Calculated properties

## TiSi (Pnma), He trapped at a vacancy of Si, He next to 3 Ti
RPBE on rescaled r2SCAN geometries results
remark: not checked against measurements
ZPE-uncorrected E_bind(He_i–vacancy) with attraction taken as positive: 2.73 eV
zero-point-corrected vacancy binding energy E_bind of interstitial He (ZPE from r2SCAN, positive when binding is favorable): 2.74 eV

## first-order saddle point on the gas-phase protolysis pathway from SiCl2(CH3)2 + HCl to SiCl3CH3 + CH4, singlet path
ωB97X-D3(BJ) results
incipient H–C bond distance: 1.24 Å
Mayer bond order of the forming H-C bond: 0.50

## monoclinic HfO2 (P21/c), Ca on Hf's site next to N on O's site, in its lowest form at each charge
DFT-HSE06 results
remark: the supercell may bias an open shell's anisotropy; not checked against measurements
defect level E(+1/0) − Ev, hydrostatic strain with ΔV/V₀ = -1.5%: 2.002 eV
defect level E(+1/0) − Ev, hydrostatic strain with ΔV/V₀ = +1.5%: 2.152 eV
thermodynamic transition level ε(+1/0) relative to the valence band maximum under -2% biaxial strain in the (001) plane: 2.117 eV
thermodynamic transition level ε(+1/0) relative to the valence band maximum under +2% biaxial strain in the (001) plane: 2.121 eV
defect level E(+1/0) − Ev, uniaxially stressed along [100] to -1% strain: 2.048 eV
defect level E(+1/0) − Ev, uniaxially stressed along [100] to +1% strain: 2.098 eV

## amorphous SiO2 with 4.1 OH per nm², reaction O-H* + O-Mn(iPr-amd)* → (O)2Mn* + HiPr-amd (later ligand exchange; following O-H* + Mn(iPr-amd)2 → O-Mn(iPr-amd)* + HiPr-amd; the grafted Mn is bonded to one O and one OH of the surface; iPr-amd = N,N'-diisopropylacetamidinato), 1.45 nm² cell
r2SCAN+rVV10 results
remark: this method missed its lab check on barriers; a second program differs on some of this step's energies; one patch of a glass that a learned potential made
activation energy Ea: 0.16 eV
reverse activation barrier measured from the adsorbed final state: 0.53 eV
max(Ej − Ei) over all states i and later states j of the reaction path, including the desorbed state: 1.84 eV

## Mo(110) (clean surface), surface Mo atom (bonded to 10 Mo, and to 2 O of the adsorbate; 0.2 Å above the adsorbate-free surface's top heavy atom) beside intact adsorbed 2,2,6,6-tetramethyl-3,5-heptanedione (enol), coverage 0.65 per nm²
RPBE ΔSCF on r2SCAN+rVV10 geometries results
remark: its lab check passed, but had no case like this
Mo 3d5/2 BE (vs. EF, one-point calibration to experiment): 228.04 eV
XPS chemical shift of Mo 3d5/2 from the substrate component: 0.15 eV

## bond-breaking step Si2H6* → SiH3SiH2* + H* on chlorine-precovered ruthenium (0001), 5.9 Cl nm⁻², 1.02 nm² cell
harmonic transition-state theory on rev-vdW-DF2 results
remark: this method missed its lab check on clean surfaces' barriers
log10 of the reactive sticking coefficient at 300 °C, neglecting site blocking by the layer: 0.0

## near-interface In_Si in an a-SiO2/a-InGaZnO4 stack, 5.8 Å into the amorphous SiO2 from interface 2, at a site bonded to 4 O
DFT-HSE06 results
remark: one site in one model; a metastable level; this method missed its lab check
trap energy ET − EV for the 0/-1 transition, with respect to the a-InGaZnO4 valence band: 0.94 eV
(0/-1) charge transition level below the CBM of amorphous InGaZnO4: 1.68 eV
trap energy ET − EV for the 0/-1 transition, with respect to the a-SiO2 valence band: 1.72 eV
(0/-1) charge transition level below the CBM of amorphous SiO2: 5.75 eV

## amorphous HfO2 on monolayer MoS2, O dangling bond (backed by three Hf) (charge -1; 2.0 Å into the amorphous HfO2 from the interface; nearest its centre are O at 0.0 Å, Hf at 2.2 Å and Hf at 2.2 Å) in a stack
PBEsol on HSE06+D3(BJ) geometries results
remark: atoms' shifts narrowly missed their lab check; one small model of the interface
defect-induced initial-state S 2p CLS of a single atom at 3.8 Å from the centre of the defect: -0.20 eV